DFT results

At the DFT-HSE06 level, Ge dangling bond back-bonded to two Ge and one O near the GeO<sub>2</sub>/Ge(001) interface (0.9 Å into the Ge from interface 1, total charge -1, reaction: Ge-H + H in a bond of the channel → bare Ge + H2) (remark: one path at one site in one model; the bonds that change differ from those named; not checked against measurements) shows an energy of the initial state relative to the neutral dangling bond alone, H2 in the gas and an electron at the conduction edge of Ge of 0.34 eV, an energy of the transition state relative to the neutral dangling bond alone, H2 in the gas and an electron at the conduction edge of Ge of 1.18 eV and an energy of the final state relative to the neutral dangling bond alone, H2 in the gas and an electron at the conduction edge of Ge of 0.02 eV.